First-principles data

At the r2SCAN level, an Ag48HgS23(102) slab in No. 38 (remark: perhaps lowered by a distortion) shows a surface energy of 0.47 J/m^2.